Simulation summary

r2SCAN+rVV10 predicts that rhombohedral Tm2(CN2)3 (#167) has a density of 4.54 g/cm³ and an energy above competing phases of 17 meV/atom. r2SCAN gives tetragonal Cu4Au3Al (#123) a density of 12.79 g/cm³, an energy above competing phases of 26 meV/atom, a cohesive energy of 3.81 eV/atom and a states at Fermi level of 0.29 per eV per atom. r2SCAN gives rhombohedral La4Zr3O12 (#148) a density of 6.46 g/cm³, an energy above competing phases of 37 meV/atom and a cohesive energy of 7.27 eV/atom. As measured, Bi4S3 (R-3m) has a density of 7.97 g/cm³ (ikunolite). rev-vdW-DF2 predicts that ikunolite (Bi4S3) has a density of 7.79 g/cm³, an energy above competing phases of 28 meV/atom and a states at Fermi level of 0.16 per eV per atom. r2SCAN predicts that orthorhombic NaSi2N3 (#36) has a density of 3.18 g/cm³, an energy above competing phases of -132 meV/atom and a cohesive energy of 5.35 eV/atom. r2SCAN+rVV10 predicts that AgIn5Se8 (P-42m) has a density of 5.52 g/cm³, an energy above competing phases of 6 meV/atom and a cohesive energy of 3.34 eV/atom. r2SCAN gives cubic Sc2CoZn (#225) a density of 5.19 g/cm³, an energy above competing phases of 48 meV/atom, a cohesive energy of 3.89 eV/atom and a states at Fermi level of 0.53 per eV per atom. r2SCAN gives orthorhombic CaNi4O6 (#63) a density of 5.76 g/cm³, an energy above competing phases of 44 meV/atom, a cohesive energy of 4.92 eV/atom and a states at Fermi level of 0.27 per eV per atom. In the lab, MgTiO3 (hexagonal, R-3) shows a density of 3.85 g/cm³ (298 K). r2SCAN predicts that LiNbO3-type MgTiO3 (#161) has a density of 3.93 g/cm³, an energy above competing phases of 21 meV/atom and a cohesive energy of 6.20 eV/atom. As measured, Rb2ZrCl6 (Fm-3m) has a density of 2.94 g/cm³ (298 K). r2SCAN+rVV10 gives vacancy-ordered double perovskite Rb2ZrCl6 (Fm-3m) a density of 3.10 g/cm³, an energy above competing phases of -134 meV/atom and a cohesive energy of 4.05 eV/atom. r2SCAN gives triclinic Ag2Mo2O7 (#2) a density of 5.79 g/cm³, an energy above competing phases of -4 meV/atom and a cohesive energy of 4.95 eV/atom. r2SCAN+rVV10 gives tetragonal TaSe4 (#124) a density of 7.37 g/cm³, an energy above competing phases of 41 meV/atom, a cohesive energy of 4.40 eV/atom and a states at Fermi level of 0.23 per eV per atom. r2SCAN gives trigonal Ti4VSi3 (#162) a density of 4.59 g/cm³, an energy above competing phases of -2 meV/atom, a cohesive energy of 5.48 eV/atom and a states at Fermi level of 0.61 per eV per atom. r2SCAN gives tetragonal FeCo2Al4 (#139) a density of 5.12 g/cm³, an energy above competing phases of 90 meV/atom, a cohesive energy of 4.39 eV/atom and a states at Fermi level of 0.22 per eV per atom. r2SCAN+rVV10 predicts that tetragonal Hf2MoIn (#123) has a density of 11.95 g/cm³, an energy above competing phases of -64 meV/atom, a cohesive energy of 5.79 eV/atom and a states at Fermi level of 0.50 per eV per atom. r2SCANh predicts that monoclinic Zn17RhW18N36 (#12) has a density of 11.84 g/cm³ and an energy above competing phases of 76 meV/atom.